Formula & Case & Functional & Remark & Result \\
\hline
CH2/Ru(0001), clean surface & associative (non-dissociative) adsorption at 0.99 nm⁻² & rev-vdW-DF2 & the same calculation in r2SCAN+rVV10 missed its lab check & E_ad (negative values indicate attraction to the surface) -4.72 eV \\
CH3F* on the Si-terminated RhSi(011) surface (MnP structure type, axes b < a < c) & - & optB88-vdW//rev-vdW-DF2 & the same calculation in rev-vdW-DF2 missed its lab check & adsorption energy, with more negative values meaning stronger binding -0.34 eV; formation energy (gas-phase references: CH4, HF, H2) 0.73 eV \\
adsorbed CH3CH2CH3 on Ir(111) & - & rev-vdW-DF2 & this method missed its lab check & adsorption energy, with more negative values meaning stronger binding -0.42 eV; energy of formation from CH4(g) and H2(g) 0.91 eV \\
AlH2Cl/θ-CuAl2(001) (Al-terminated) & - & RPBE//rev-vdW-DF2 & the same calculation in rev-vdW-DF2 missed its lab check & adsorption energy, with more negative values meaning stronger binding -1.30 eV; formation energy w.r.t. Al(s) + HCl(g) + H2(g) -1.51 eV \\
SiH3I(ads) on NiSi(111) with Ni/Si termination & - & r2SCAN+rVV10//rev-vdW-DF2 & the same calculation in rev-vdW-DF2 missed its lab check & adsorption energy, with more negative values meaning stronger binding -0.59 eV; formation energy (gas-phase references: SiH4, HI, H2) -1.28 eV \\
ZrCp(NMe2)3 adsorbed on bare rutile TiO2(110) & associative (non-dissociative) adsorption at 0.87 nm⁻² & ωB97M-V//r2SCAN+rVV10 & not checked against measurements; depends on the slab's thickness; at best metastable, as a reacted form is lower in r2SCAN+rVV10 & E_ad (negative values indicate attraction to the surface) -1.68 eV \\
SiCl4 adsorbed on hydroxylated MgO(111), with 13.1 bridging OH per nm² & coverage 1.09 per nm², intact & rev-vdW-DF2//r2SCAN+rVV10 & not checked against measurements; a bond of the surface opens & E_ad (negative values indicate attraction to the surface) -0.68 eV \\
MgCp2 adsorbed on TiN(111), with a full layer of O in the places of the next N & associative (non-dissociative) adsorption at 1.08 nm⁻² & rev-vdW-DF2 & not checked against measurements; an idealized termination & E_ad (negative values indicate attraction to the surface) -0.45 eV \\
otherwise clean buckled-dimer Ge(100)-p(2×2) slab with adsorbed atomic Br & adsorbate surface density 0.78 × 10¹⁸ m⁻² & r2SCAN+rVV10 & this method missed its lab check & E_ad (negative values indicate attraction to the surface) -3.03 eV; adsorption energy referenced to half a gas-phase Br2 molecule -1.86 eV \\
α-quartz SiO2(0001) (9.7 geminal silanols per nm²) with adsorbed NF3 & associative (non-dissociative) adsorption at 0.70 nm⁻² & r2SCAN+rVV10 & this method missed its lab check & E_ad (negative values indicate attraction to the surface) -0.22 eV \\
cyclo[CH2CH2CH2CHCH] adsorbed on Si-terminated TiSi(210) (axes b < c < a) & - & rev-vdW-DF2 & this method missed its lab check & adsorption energy, with more negative values meaning stronger binding -0.85 eV; energy of formation from CH4(g) and H2(g) 3.96 eV \\
Si2H6 adsorbed on hydroxylated hexagonal La2O3(0001), with 10.0 OH per nm² & coverage 0.83 per nm², intact & RPBE-D3//r2SCAN+rVV10 & not checked against measurements; one of several forms of this termination; the surface is metastable, as it has a lower form & E_ad (negative values indicate attraction to the surface) -0.47 eV \\
N2/C54-TiSi2(111) (Si-terminated) & - & RPBE//rev-vdW-DF2 & the same calculation in rev-vdW-DF2 missed its lab check & adsorption energy, with more negative values meaning stronger binding 0.09 eV; energy of formation from NH3(g) and H2(g) 1.70 eV \\
BuPO3H2 adsorbed on hydroxylated α-Al2O3(0001), with 15.3 bridging OH per nm² & associative (non-dissociative) adsorption at 0.73 nm⁻² & RPBE-D3//r2SCAN+rVV10 & not checked against measurements & E_ad (negative values indicate attraction to the surface) -1.43 eV \\
Ti(NMe2)4 adsorbed on Si(111), with one CH3 on each top Si atom & associative (non-dissociative) adsorption at 0.87 nm⁻² & ωB97M-V//r2SCAN+rVV10 & not checked against measurements & E_ad (negative values indicate attraction to the surface) -0.62 eV \\
adsorbed F2 on bare amorphous InGaZnO4 & associative (non-dissociative) adsorption at 0.86 nm⁻² & ωB97M-V//r2SCAN+rVV10 & not checked against measurements; one small patch, and a learned potential made the glass; at best metastable, as a reacted form is lower in r2SCAN+rVV10 & E_ad (negative values indicate attraction to the surface) -0.11 eV \\
cyclopentadiene adsorbed on Co/Si-terminated CoSi(100) & - & rev-vdW-DF2 & this method missed its lab check & adsorption energy, with more negative values meaning stronger binding -1.57 eV; energy of formation from CH4(g) and H2(g) 4.43 eV \\
Al(CH3)3 on Al/Ni-terminated NiAl(110) in the presence of preadsorbed CH3 (5.3 × 10¹⁴ cm⁻²) & slab cell with a surface area of 0.94 nm² & rev-vdW-DF2 & this method missed its lab check on clean surfaces & adsorption energy, with more negative values meaning stronger binding -0.93 eV; change in adsorption energy relative to the clean surface (positive = weaker binding) -0.02 eV \\
CH2/monoclinic HfO2(-111) adsorption system, bare surface & associative (non-dissociative) adsorption at 0.76 nm⁻² & r2SCAN+rVV10 in VASP & not checked against measurements; a bond of the surface opens & E_ad (negative values indicate attraction to the surface) -3.02 eV \\
CO on Al-terminated RuAl(100) & - & r2SCAN+rVV10//rev-vdW-DF2 & the same calculation in rev-vdW-DF2 missed its lab check & adsorption energy, with more negative values meaning stronger binding -0.86 eV; formation energy (gas-phase references: CH4, H2O, H2) 2.21 eV \\
adsorbed SiH2Br2 on Mo(110) & - & RPBE//rev-vdW-DF2 & the same calculation in rev-vdW-DF2 missed its lab check; some starts fell apart, so it may be short-lived & adsorption energy, with more negative values meaning stronger binding -1.64 eV; formation energy (gas-phase references: HBr, SiH4, H2) -3.03 eV \\
CH3Cl on Al-terminated Al3Ti(110) & - & RPBE//rev-vdW-DF2 & the same calculation in rev-vdW-DF2 missed its lab check & adsorption energy, with more negative values meaning stronger binding 0.04 eV; formation energy (gas-phase references: CH4, HCl, H2) 0.98 eV \\
MoOCl4 adsorbed on bare Cu2O(111) & coverage 0.81 per nm², intact & RPBE-D3//r2SCAN+rVV10 & not checked against measurements; partly dissociated, with a bond stretched by over 18%; the gap nearly closes, so it's sensitive to the cell and method; distant slab atoms move, so it may depend on the cell's size; the surface is metastable, as it has a lower form; at best metastable, as a reacted form is lower in r2SCAN+rVV10 & E_ad (negative values indicate attraction to the surface) -3.26 eV \\
H2S adsorbed on bare IrO2(110) & coverage 0.83 per nm², intact & RPBE & the same calculation in r2SCAN+rVV10 missed its lab check; the thin slab distorts; at best metastable, as a reacted form is lower in r2SCAN+rVV10 & E_ad (negative values indicate attraction to the surface) -1.30 eV \\